Q: What does r²SCAN+rVV10 on rescaled PBEsol geometries give for (0001) cleavage through a layer of substitutional Hf on Co sites in Co (P6₃/mmc) (Hf coverage 4.78 atoms nm⁻² or 1 per 4 primitive 1×1 cells, no net cell charge, cleavage through a 1.98 Å interlayer gap) (remark: the same calculation in PBEsol missed its lab check)?
A: The change in relaxed cleavage energy per hafnium atom (energy of segregation from the crystal to the cleaved surface, negative means embrittlement) is -0.74 eV and the relative change in relaxed cleavage energy compared with the pristine crystal is -11.0 %.

Task: estimate the harmonic transition-state theory on optB88-vdW//rev-vdW-DF2 result for the dissociation step *cyclo[CH(SiI)CHCHCHCH] → *C5H5 + *SiI on HfSi(210) (Si-terminated, axes b < c < a) (remark: the same calculation in rev-vdW-DF2 missed its lab check on barriers; the saddle has no imaginary mode on a rigid slab).
Answer: log₁₀ of the forward rate constant kf (s⁻¹) at 200 °C 6.6, log₁₀ of the forward rate constant kf (s⁻¹) at 300 °C 7.6, log₁₀ of the forward rate constant kf (s⁻¹) at 400 °C 8.2 and log10(k_rev/s⁻¹) at 300 °C, per site at unit coverages 5.2

Q: What does r2SCAN meta-GGA give for an O atom (bonded to 3 In and 1 Ga; 3.34 Å from the defect) at interstitial H (charge -1; as a hydroxyl; nearest metals In at 2.5 Å, In at 2.6 Å, In at 2.8 Å, In at 3.0 Å and In at 3.3 Å) in amorphous InGaO_x (In/Ga = 3/1) (remark: not checked against measurements; a learned potential made the glass; it may ionize in a larger cell; metals trap two of the electrons, and in HSE06 such forms are almost never as stable as charge +1; without the cell's charged background, about 0.2 eV higher per unit of positive charge; with the core hole its sign may differ)?
A: The initial-state O 1s binding energy relative to the average for oxygen in the defect-free film is 0.19 eV and the initial-state ΔBE(O 1s) vs. the same atom without the defect is 0.11 eV.

Q: What does transition-state theory on HSE06-D3(BJ)//r²SCAN+rVV10 give for the reaction O-H* + SiH3(NiPr2) → O-SiH3* + HNiPr2 (first ligand exchange) on α-quartz SiO2(10-10) with 7.6 vicinal silanols per nm² (1.31 nm² cell) (remark: r2SCAN+rVV10 missed its lab check on barriers)?
A: The log10 of the rate coefficient in s⁻¹ for the barrier crossing out of an intermediate at 100 °C is 11.4, the log10 of the rate coefficient in s⁻¹ for the barrier crossing out of an intermediate at 200 °C is 11.7, the log10 of the rate coefficient in s⁻¹ for the barrier crossing out of an intermediate at 300 °C is 11.9 and the log10 of the rate coefficient in s⁻¹ for the barrier crossing out of an intermediate at 400 °C is 12.0.